DFT results

Calculations on an O atom (bonded to 2 In and 2 Ga at 1.90 to 2.46 Å) in a-InGaO (In:Ga = 2:1) (defect-free, quenched sample 2) with r2SCAN (remark: such values missed their lab check; a learned potential made the glass) yield a NQCC C_Q for ¹⁷O of -3.92 MHz and an EFG asymmetry parameter η of 0.59. With HSE06, we obtain for a gallium–oxygen divacancy in monoclinic IGZO (P2/m, No. 10) (Ga and Zn ordered in rows, charge 0, spin 1/2, on the O site with 2 Ga and 2 Zn at a mean 1.99 Å, about C1 symmetry, nucleus: Ga with 5 O at 1.88 to 2.12 Å, 3.86 Å from the atom with the most spin) (remark: the isotropic part lacks core polarization) a gallium-69 contact hyperfine constant of -11.1 MHz and a ⁶⁹Ga anisotropic hyperfine parameter b (A∥ = a + 2b) of 1.45 MHz. With B2GP-PLYP-D3(BJ)//ωB97X-D3(BJ), we obtain for the gas-phase dissociative electron attachment e⁻ + MoO2Cl(NEtMe) → MoOCl(NEtMe)⁻ + O (remark: not checked against measurements) a 0 K thermochemical limit for the reaction of 5.62 eV. With r²SCAN + Landauer transport, we obtain for interstitial carbon in the asymmetric Σ75 52.2° grain boundary (3 4̄ 0)/(2 1̄1 10) of body-centred cubic molybdenum (site ranked 57 of 140 from the most stable by a learned potential, 0.67 solute atoms per nm²) (remark: this method missed its lab check on pure metals' clean boundaries) an added area-specific resistance vs. the undoped boundary of 0.028 fΩ m², a specific resistance of 0.972 fΩ m², a 1 − T̄ for electrons incident from the (3 4̄ 0) grain (T̄ = mean transmission probability) of 53.7 %, a 1 − T̄ for electrons incident from the (2 1̄1 10) grain (T̄ = mean transmission probability) of 53.0 % and a Landauer G/A of 0.5491 ×10¹⁵ S/m².